Compound	Symmetry	System	Method	Density of states within about 0.2 eV of the Fermi level [states/eV per atom]
tetragonal KNi2Se2	I4/mmm, #139	(1 0 0) slab, 3.9 Å film	r2SCAN	0.761